a-Al$_2$O$_3$ slab with 7.2 surface OH per nm², reaction O-[C3H9Si]* + MoO2Cl2 → O-MoO2Cl* + [C3H9Si]Cl at a full inhibitor layer of chlorotrimethylsilane (bound by SiMe3Cl + H* → SiC3H9* + HCl; 2.7 per nm²), less one molecule per cell,, cell footprint 1.11 nm², gas pressure set to 10 Pa by transition-state theory on HSE06-D3(BJ)//r2SCAN+rVV10 (remark: not checked against measurements; one patch of a glass that a learned potential made; the slab has a lower form; with estimated vibrations) -> log10 of the net rate per site in s⁻¹, ignoring competing reactions (250 °C) -3.6, log10 of the net rate per site in s⁻¹, ignoring competing reactions (400 °C) -3.2, log10 of the net rate per site in s⁻¹, ignoring competing reactions (550 °C) -2.9
clean W(110) surface, reaction [C4H7O]* + Mo(PhEt)2 → [C4H7O]Mo(PhEt)* + PhEt (Mo(PhEt)2 = bis(ethylbenzene)molybdenum) at a full inhibitor layer of butanal (bound by butanal → C4H7O* + ½ H2; 4.0 per nm²), less one molecule per cell,, cell footprint 1.48 nm², gas pressure set to 10 Pa by transition-state theory on rev-vdW-DF2//r2SCAN+rVV10 (remark: not checked against measurements; from a constrained structure, not a true saddle; the true top may be higher; with estimated vibrations) -> log10 of the net rate per site in s⁻¹, ignoring competing reactions (150 °C) -11.6, log10 of the net rate per site in s⁻¹, ignoring competing reactions (250 °C) -10.0, log10 of the net rate per site in s⁻¹, ignoring competing reactions (350 °C) -8.8
a-SiO$_2$ slab with 4.1 surface OH per nm², reaction [C4H10O2Si]H* + HfCp(NMe2)3 → [C4H10O2Si]Hf(C5H5)(NMe2)2* + HNMe2 (HfCp(NMe2)3 = (cyclopentadienyl)tris(dimethylamido)hafnium) at a full inhibitor layer of butyltrihydroxysilane (bound by Si(nBu)(OH)3 + H* → SiC4H11O2* + H2O; 2.8 per nm²), cell footprint 1.45 nm², gas pressure set to 10 Pa by transition-state theory on optB88-vdW//r2SCAN+rVV10 (remark: not checked against measurements; from a constrained structure, not a true saddle; one patch of a glass that a learned potential made; the slab has a lower form; the true top may be higher; with estimated vibrations) -> log10 of the net rate per site in s⁻¹, ignoring competing reactions (150 °C) 1.3, log10 of the net rate per site in s⁻¹, ignoring competing reactions (250 °C) 0.2, log10 of the net rate per site in s⁻¹, ignoring competing reactions (350 °C) -0.7
amorphous Si$_3$N$_4$ film surface with NH$_2$ and NH site densities of 4.3 and 4.3 nm⁻², respectively, reaction [C7H5O2]* + Ru(tmm)(CO)3 → [C7H5O2]Ru(tmm)(CO)2* + CO (Ru(tmm)(CO)3 = tricarbonyl(trimethylenemethane)ruthenium) at a full inhibitor layer of benzoic acid (bound by PhCOOH + NH2* → C7H5O2* + NH3; 4.3 per nm²), less one molecule per cell,, cell footprint 1.16 nm², gas pressure set to 10 Pa by transition-state theory on r2SCAN+rVV10 (remark: not checked against measurements; its edge-sharing tetrahedra may be unusually reactive; one patch of a glass that a learned potential made; the slab has a lower form; with estimated vibrations) -> log10 of the net rate per site in s⁻¹, ignoring competing reactions (150 °C) -16.9, log10 of the net rate per site in s⁻¹, ignoring competing reactions (250 °C) -13.7, log10 of the net rate per site in s⁻¹, ignoring competing reactions (350 °C) -11.5
clean Ru(0001) surface, reaction Hf(NMe2)4 → C8H23HfN4* + H* (by C-H scission; Hf(NMe2)4 = tetrakis(dimethylamido)hafnium) at a full inhibitor layer of (dimethylamino)trimethylsilane (bound by SiMe3(NMe2) → SiC5H14N* + ½ H2; 1.9 per nm²), less one molecule per cell,, cell footprint 1.57 nm², gas pressure set to 10 Pa by transition-state theory on r2SCAN+rVV10 (remark: not checked against measurements; an unconfirmed saddle; the inhibitors move aside, over an unknown barrier; with estimated vibrations) -> log10 of the net rate per site in s⁻¹, ignoring competing reactions (150 °C) 4.1, log10 of the net rate per site in s⁻¹, ignoring competing reactions (250 °C) 4.1, log10 of the net rate per site in s⁻¹, ignoring competing reactions (350 °C) 4.0
clean Co(0001) surface, reaction Hf(NMe2)4 → C8H23HfN4* + H* (by C-H scission; Hf(NMe2)4 = tetrakis(dimethylamido)hafnium) at a full inhibitor layer of acetic acid (bound by AcOH → C2H3O2* + ½ H2; 6.8 per nm²), cell footprint 1.47 nm², gas pressure set to 10 Pa by transition-state theory on r2SCAN+rVV10 (remark: not checked against measurements; a product has no bond to the surface, and might desorb; assumes that the H is carried off; the inhibitors move aside, over an unknown barrier; with estimated vibrations) -> log10 of the net rate per site in s⁻¹, ignoring competing reactions (150 °C) -22.8, log10 of the net rate per site in s⁻¹, ignoring competing reactions (250 °C) -19.5, log10 of the net rate per site in s⁻¹, ignoring competing reactions (350 °C) -17.2
TiN(100) (clean surface), reaction [C6H6N]* + RuCp2 → C5H5* + [C6H6N]Ru(C5H5) (RuCp2 = bis(cyclopentadienyl)ruthenium) at a full inhibitor layer of aniline (bound by aniline → C6H6N* + ½ H2; 4.5 per nm²), less one molecule per cell,, cell footprint 1.78 nm², gas pressure set to 10 Pa by transition-state theory on optB88-vdW//r2SCAN+rVV10 (remark: not checked against measurements; from a constrained structure, not a true saddle; the final products' energy is unknown; with estimated vibrations) -> log10 of the net rate per site in s⁻¹, ignoring competing reactions (150 °C) -46.4, log10 of the net rate per site in s⁻¹, ignoring competing reactions (250 °C) -35.1, log10 of the net rate per site in s⁻¹, ignoring competing reactions (350 °C) -28.3
bare Mo(110), reaction Si(OH)(OtBu)3 → Si(OtBu)3* + OH* (Si(OH)(OtBu)3 = tris(tert-butoxy)(hydroxy)silane), 1.12 nm² cell, gas at 10 Pa by transition-state theory on optB88-vdW//r2SCAN+rVV10 (remark: r2SCAN+rVV10 missed its lab check on sticking probabilities; crowded by its periodic images; the adsorbed molecule has a nearly broken bond; the product can fall back, so it assumes a further step that takes 1 s) -> log10 of the net rate per site in s⁻¹, ignoring competing reactions (150 °C) 4.2, log10 of the net rate per site in s⁻¹, ignoring competing reactions (250 °C) 4.2, log10 of the net rate per site in s⁻¹, ignoring competing reactions (350 °C) 4.0, log10 of the net rate per site in s⁻¹, ignoring competing reactions (450 °C) 1.7